First-principles data

* Ni9PdHf2 (space group P4/mmm), neutral palladium monovacancy, 48-atom cell: r²SCAN+rVV10 (remark: doubtful) total magnetization of the cell 9.745 μB
* Sn2Rh2Sr(100) surface (space group I4/mmm), 8.8 Å film: HSE06 work function 3.81 eV
* TiO2 (space group Pnma), (001) surface, 13.6 Å film: HSEsol theoretical smallest valence-to-conduction band gap at the same k-point 4.225 eV [expt.: bulk TiO2 (anatase, I41/amd): smallest direct gap 3.5 eV]
* Cs2PbF6 (space group P-3m1), (10-10) surface, 11.1 Å film: HSE06 theoretical band gap 5.98 eV
* RhMg2 (space group Cmcm), neutral interstitial oxygen atom, 36-atom cell: r²SCAN density of states within about 0.4 eV of the Fermi energy 0.288 states/eV per atom
* Sn5AuSb4(100) surface (space group I4/mmm), 6.4 Å film: r²SCAN+SOC (remark: doubtful: it includes the strain energy of another functional's geometry) specific surface energy 0.48 J/m2
* GaY4N3 (space group P63/mmc), neutral native nitrogen interstitial, 48-atom cell, from the pure elements: PET-MAD-S 1.6 (machine-learned potential) formation energy -0.31 eV
* M-type gadolinium tantalate, iridium on the tantalum site, 1 in 4: PBEsol substitutional energy 9.18 eV
* WCrN2 (space group Cm), indium on the chromium site, 1 in 8: HSE06 density of states within about 0.4 eV of the Fermi energy 0.100 states/eV per atom, spin polarization around the Fermi energy 2.81 %, total magnetization of the cell 4.099 μB, largest local magnetic moment (spin contribution) 3.054 μB
* dinickel boride(001) surface (space group Pnma), 9.3 Å film: PBEsol work function 4.99 eV
* SrZn3 (space group Pmmn): HSE06 theoretical band gap 0.00 eV
* SiO2 (space group C2/m), Ga substituting for Si (site 2 of 3), 1 in 12: r²SCAN lattice parameter a 10.45 Å, unit cell dimension b 15.21 Å, lattice parameter c 8.903 Å, avg. dopant–NN distance (4 neighbors) 1.805 Å, volumetric strain based on volume per atom 0.477 %
* Sr3BeN2O (space group P4/mmm), (110) surface, 5.3 Å film: BEEF-vdW electron affinity χ 2.40 eV
* AlAu (space group P4/nmm): r²SCAN+D4 volume 16.5 Å^3/atom
* Cu4TeSe5 (space group Pmmn), iodine on the selenium site (next to 4 Cu), 1 in 20: HSE06 density of states within about 0.4 eV of the Fermi energy 0.463 states/eV per atom
* Al3Ga2AsSb4(010) surface (space group Cm), 6.4 Å film: sX-LDA IP 5.39 eV
* Ca4N2BrI (space group R-3m), (11-20) surface, 5.6 Å film: HISS+SOC electron affinity χ 2.08 eV
* Ir6Y2B (space group Fm-3m): PBEsol volume 15.1 Å^3/atom
* Fe2SrPAs (space group I4mm), neutral iron monovacancy, 25-atom cell, from the pure elements: HSE06 (remark: doubtful: it includes the strain energy of another functional's geometry) formation energy 0.05 eV
* Au3In, (001) film, about 10 Å thick, with Sb for the outermost In: LDA+SOC (remark: doubtful) work function 4.88 eV
* WGeAs (space group C2/m), (100) surface, 12.0 Å film: LDA work function 5.09 eV
* ScLa3Sr3Se8 (space group R-3m), neutral selenium monovacancy (5-fold site), 30-atom cell: OFR2 density of states within about 0.4 eV of the Fermi energy 0.483 states/eV per atom
* CoHf6Se2 (space group P31m), tellurium on the selenium site, 1 in 6: vdW-DF3-opt1 (remark: doubtful: it includes the strain energy of another functional's geometry) substitutional energy 0.89 eV
* Hf2TaS4TeSe (space group Cm): rVV10 volume 23.7 Å^3/atom
* tungsten dioxide(110) surface (space group Fm-3m), 3.5 Å film: r²SCAN+rVV10 work function 4.01 eV [expt.: WO2 (P21/c): work function 4.95 eV]
* Al2Cu4Y(101) surface (space group I4/mmm), 11.9 Å film: PET-OMat-S (machine-learned potential) specific surface energy 1.42 J/m2
* Mo4Ti2W2Se15S (space group P1): LDA density of states within about 0.4 eV of the Fermi energy 0.384 states/eV per atom
* GaNaGeO4 (space group I-4), neutral native oxygen interstitial, 35-atom cell: HSE06 largest host-atom relaxation distance 0.793 Å
* Ni4Co4Mn (space group I4/mmm): MEAM (force field) (remark: without LO-TO splitting) highest-frequency Γ mode without LO–TO splitting 284 cm^-1
* Ni2MoSi3 (space group R3m): r²SCAN volume 13.6 Å^3/atom
* In2NiTe4 (space group I-4): r²SCAN+rVV10 density of states within about 0.4 eV of the Fermi energy 0.738 states/eV per atom
* Sr4Ir2Cd3In (space group Cm): HSE12s theoretical band gap 0.00 eV